First-principles data

gas-phase conversion of AlH(CH$_{3}$)$_{2}$ to AlH(SiCl$_{3}$)(CH$_{3}$) via silylation by SiHCl$_{3}$ with release of CH$_{4}$
functional: PBE0-D3(BJ)//ωB97X-D3(BJ)
remark: not checked against measurements
activation enthalpy at 298 K (from separated reactants, singlet path): 93.4 kJ/mol

gaseous Ga(NEtMe)3, name: tris(ethylmethylamido)gallium
functional: PBE0-D3(BJ)//ωB97X-D3(BJ)
vertical ionization energy: 7.10 eV

perovskite SrTiO$_{3}$ with 1 Sr replaced by Y and 1 Ti by Al in a supercell of 8 formula units, one quasi-random realization, no residual stress
functional: LDA
remark: not checked against measurements
energy relative to 0.875 perovskite SrTiO3 + 0.125 perovskite YAlO3: 88.6 meV per formula unit

AlCl2F adsorbed on Al/Rh-terminated RhAl(110)
functional: RPBE//rev-vdW-DF2
remark: the same calculation in rev-vdW-DF2 missed its lab check on binding energies; some starts fell apart, so it may be short-lived
harmonic free energy of adsorption at 10 Pa (200 °C): 0.17 eV
harmonic free energy of adsorption at 10 Pa (300 °C): 0.43 eV
harmonic free energy of adsorption at 10 Pa (400 °C): 0.69 eV

AlH$_{2}$* dissociation to AlH* + H* at the (111) surface of copper
functional: harmonic transition-state theory on rev-vdW-DF2
remark: this method missed its lab check on barriers
log10 of the forward rate constant in s⁻¹ (200 °C): 12.7
log10 of the forward rate constant in s⁻¹ (300 °C): 12.8
log10 of the forward rate constant in s⁻¹ (400 °C): 12.8
log10 of the backward rate constant in s⁻¹ (300 °C, per site at unit coverages): 11.4

oxygen-deficient Lu-doped rutile TiO$_{2}$ (2 Ti-site Lu and 1 O vacancy in 8 f.u.), lowest-energy configuration found, zero stress, space group Imm2
functional: r²SCAN+rVV10
remark: not checked against measurements
mean bond length of Ti: 1.909 Å
shortest bond of Ti: 1.764 Å
effective coordination number of Ti: 5
largest displacement of Ti from its ideal site: 0.43 Å
mean bond length of Lu: 2.177 Å
shortest bond of Lu: 2.149 Å

gas-phase reaction MoOBr4 → MoBr4 + O
functional: a collision-limit estimate on PBE0-D3(BJ) with Lindemann falloff
remark: not checked against measurements
log10 of an upper bound on the rate constant in s⁻¹ (300 °C, in 100 Pa of N2): -21.7

low-density a-InGaZnO$_{4}$ model with ρ = 4.75 g·cm⁻³, Ga atom (bonded to 4 O; 3.72 Å from the defect) at an O vacancy holding one H (charge -1; as H on metal; the missing O was bonded to 1 In, 1 Ga and 1 Zn; nearest metals In at 2.0 Å, Zn at 2.0 Å, Ga at 2.0 Å, Ga at 3.0 Å and Zn at 3.7 Å)
functional: LAK on r²SCAN geometries
remark: such values missed their lab check; a learned potential made the glass; it may ionize in a larger cell; metals trap two of the electrons, and in HSE06 such forms are almost never as stable as charge +1
quadrupole coupling C_Q of ⁷¹Ga: -13.7 MHz

hexagonal Ru (ruthenium) (P6$_{3}$/mmc), vacancy-assisted Si migration, Ru-site substitutional–vacancy pair, vacancy also on the Ru site
functional: r2SCAN
Bader charge of Si (in the lowest state): 0.33 e
magnetic moment of Si (in the lowest state): 0.0 μB
relaxation volume (in the lowest state): -5.1 Å³
shortest Si-Ru distance (in the lowest state): 2.61 Å

amorphous SiO2 with 4.1 OH per nm², reaction [C2F3O2]* + Hf(NMe2)4 → NMe2* + [C2F3O2]Hf(NMe2)3 (Hf(NMe2)4 = tetrakis(dimethylamido)hafnium) at a full inhibitor layer of CF3COOH (bound by CF3COOH + OH* → C2O2F3* + H2O; 3.4 per nm²), 1.45 nm² cell, gas at 10 Pa
functional: transition-state theory on r²SCAN+rVV10
remark: not checked against measurements; a higher saddle may lie on the way; from a constrained structure, not a true saddle; one patch of a glass that a learned potential made; the by-product is still bonded; the separated products may be too high; the slab has a lower form; with estimated vibrations
log10 of the net rate per site in s⁻¹, ignoring competing reactions (150 °C): 1.4
log10 of the net rate per site in s⁻¹, ignoring competing reactions (250 °C): 0.1
log10 of the net rate per site in s⁻¹, ignoring competing reactions (350 °C): -0.8

gas-phase dissociative electron attachment e⁻ + GeMe2I2 → GeMe2I⁻ + I
functional: CCSD(T)//ωB97X-D3(BJ)
remark: not checked against measurements
thermochemical threshold energy at 0 K: 0.61 eV

orthorhombic HfAl (Cmcm), Hf vacancy (V$_{\mathrm{Hf}}$)
functional: r2SCAN
remark: this method missed its lab check on diffusion in compounds; a lower path may exist; uses lower magnetic states in which it wasn't relaxed
migration barrier (along b): 2.25 eV
activation energy of diffusion, formation plus migration (along b, stoichiometric crystal at 300 °C): 5.28 eV

Ir(111) with adsorbed H$_{2}$Se and no other surface species or termination layer, coverage 0.98 per nm², reacted: split into Se (on Ir) and 2 × H (on Ir), 2 Se-H bonds opened
functional: RPBE
remark: the same calculation in r2SCAN+rVV10 missed its lab check; other products may be lower
reactive adsorption energy from the gas (negative if exothermic): -2.60 eV

gaseous SF⁺, triplet, cation of: sulfur monofluoride
functional: ωB97X-D3(BJ)
zero-point energy: 0.066 eV
harmonic wavenumber: 1061 cm-1

an O vacancy in a stack of amorphous HfO2 between TiN(001) electrodes, 4.3 Å from the electrode's outer plane at interface 1, in the amorphous HfO2, at a site bonded to 2 Hf, 8.6×10¹³ per cm²
functional: LAK
remark: one site in one model; only metastable here
number of Bader electrons that the electrode gains from the defect: 0.01

elementary step Mo(CH$_{2}$CHCHCH$_{2}$)* + O* → Mo(CH$_{2}$CHCCH$_{2}$)* + OH* on Mo(110)
functional: rev-vdW-DF2
C-H distance in the transition state (breaking bond): 1.58 Å
H-O distance in the transition state (forming bond): 1.23 Å
magnitude of the transition state's imaginary frequency (rigid slab): 1453 cm-1
net Bader charge on the adsorbate in the transition state: -1.90 e
zero-point correction to the forward barrier: -0.13 eV